Formula, Symmetry, Case, Functional, Remark, Result
VIr2, "I41/amd, tetragonal", "(001) face, slab thickness = 5.8 Å", LDA, -, density of states within about 0.2 eV of the Fermi level 1.457 states/eV per atom; largest spin moment on one atom 0.000 μB
Ba2Sr2P2O, "I4/mmm, tetragonal", -, PBEsol, -, bulk modulus 51 GPa
TiVInC, P63mc, -, r²SCAN+rVV10, -, density of states within about 0.2 eV of the Fermi level 0.613 states/eV per atom
La3AgSiSe7, "P63, hexagonal", "Sb_Se (site 1 of 3), on 1 of 28 sublattice sites", r2SCAN, -, lattice constant a 10.92 Å; lattice constant c 6.147 Å; mean distance from the doped site to its nearest neighbour 2.465 Å; change in volume per atom 1.030 %
silicon monotelluride, "P-3m1, trigonal", "sheet, 2L", MS-PBEl, -, work function 3.65 eV
CuAl2AsSe2, "I-4m2, tetragonal", "(100) face, slab thickness = 9.9 Å", r2SCAN, -, surface energy 0.67 J/m2
Mg4ZnGa, "P4/mmm, tetragonal", "(110) face, slab thickness = 6.9 Å", r2SCAN, doubtful, density of states within about 0.2 eV of the Fermi level 0.443 states/eV per atom
GaAlSe3, "Cmc21, orthorhombic", "sheet, 2L", HSE06+D3, -, mean distance to the nearest neighbour 2.410 Å; height between the outermost atoms 17.06 Å; mean spacing of the layers 9.892 Å